Calculated properties

C10H10F6N2Ti [Ibam] | r2SCAN+rVV10 | distance to the next valence band 0.00 eV
TaPa3Na4N8 [R-3m] | DFT (r2SCAN) | distance to the next valence band 0.00 eV
TlTiO(PO4) [Pna21] | DFT (r2SCAN) | distance to the next valence band 0.00 eV
UY2Ca3N6 [C2/m] | DFT (r2SCAN) | distance to the next valence band 0.00 eV
Ca4PCl5 [C2/m] | r2SCAN+rVV10 | distance to the next valence band 0.57 eV
Zn7CaO8 [P3m1] | DFT (r2SCAN) | distance to the next valence band 0.00 eV
BaLi4B2N4 [P-1] | DFT (r2SCAN) | distance to the next valence band 0.19 eV
Ba2OF2 [Ibam] | DFT (r2SCAN) | distance to the next valence band 0.05 eV
SmBi3S6 [P21/m] | r2SCAN+rVV10 | distance to the next valence band 0.08 eV
C7H10N2O2 [P-1] | r2SCAN+rVV10 | distance to the next valence band 0.00 eV
VTlCsS3 [P-1] | r2SCAN+rVV10 | distance to the next valence band 1.34 eV
CeK2As2O6 [P-3m1] | DFT (r2SCAN) | distance to the next valence band 0.08 eV
CaCsPO4 [P21/m] | DFT (r2SCAN) | distance to the next valence band 0.00 eV
GaRbPH [P3m1] | DFT (r2SCAN) | distance to the next valence band 0.00 eV
AcSAt [R-3m] | r2SCAN+rVV10 | distance to the next valence band 0.32 eV
Mg2Ag3P5O16 [P2/c] | DFT (r2SCAN) | distance to the next valence band 0.00 eV
C4H9Cl3Sn [P21/m] | r2SCAN+rVV10 | distance to the next valence band 0.00 eV
Ga2SeS2 [Imm2] | DFT (r2SCAN) | distance to the next valence band 1.74 eV
C14H12CdN6O6 [P21/c] | r2SCAN+rVV10 | distance to the next valence band 0.00 eV
TaInCaO5 [C2/c] | DFT (r2SCAN) | distance to the next valence band 0.33 eV
SO3 [P21/c] | r2SCAN+rVV10 | distance to the next valence band 0.06 eV
Nd2PrLaO4Se3 [Amm2] | DFT (r2SCAN) | distance to the next valence band 0.01 eV
K2Pt(H2O2)(CN)4 [C2/c] | DFT (r2SCAN) | distance to the next valence band 1.69 eV
(NH4)2SrFe(CN)6·2H2O [C2/c] | r2SCAN+rVV10 | distance to the next valence band 0.00 eV
K2PtI2Br4 [I4/mmm] | r2SCAN+rVV10 | distance to the next valence band 0.00 eV
Ca6As3P [P21/c] | r2SCAN+rVV10 | distance to the next valence band 0.00 eV
Sr2SnBiAs [P21/m] | r2SCAN+rVV10 | distance to the next valence band 0.36 eV
Rb2CaMgBr6 [Fm-3m] | r2SCAN+rVV10 | distance to the next valence band 0.00 eV
UK2TeO7 [P21/c] | DFT (r2SCAN) | distance to the next valence band 0.00 eV
C12H8MoN2O4Zn [P21/m] | r2SCAN+rVV10 | distance to the next valence band 0.12 eV
RhHoSr3O6 [R-3c] | DFT (r2SCAN) | distance to the next valence band 0.00 eV
Li3As [P63/mmc] | DFT (r2SCAN) | distance to the next valence band 0.00 eV